First-principles data

Formula; Symmetry; Theory; Result
Al₃CuY; No. 62; DFT (r2SCAN); "permittivity at 633 nm (ε1) 1.9; permittivity at 633 nm (ε2) 32"
C₁₉H₁₃N; No. 2; r2SCAN+rVV10 shifted to the HSE06 gap; "onset of direct absorption at 1 per μm 3.49 eV; computed onset above band gap 0.21 eV; onset of direct absorption at 10 per μm 3.89 eV; direct absorption at 589 nm 0.00 per μm; efficiency of an ideal solar cell 0.5 μm thick by direct absorption 1.3 %"
ScZnRbCl₆; No. 163; r2SCAN+rVV10; "mean Bader basin volume (Rb) 28.5 Å³; mean Bader basin volume (Zn) 10.3 Å³; mean Bader basin volume (Sc) 9.6 Å³; mean Bader basin volume (Cl) 31.6 Å³"
PtCaP; No. 187; DFT (r2SCAN); "states at Fermi level with spin-orbit coupling 0.43 per eV per atom; cohesive energy with spin-orbit coupling 4.78 eV/atom"